First-principles data

Formula	System	Functional	Remark	Mean ICOHP for Cl-Y pairs where the added Cl binds to 3 Y [eV]	Average Cl–Y ICOBI of added Cl atoms coordinated to 3 Y
hydroxylated bixbyite Y2O3 (111) slab, 3.1 bridging OH per nm², 3.1 OH per nm² replaced by Cl	surface unit cell of 1.94 nm²	r2SCAN+rVV10	from a provisional projection	-2.29	0.33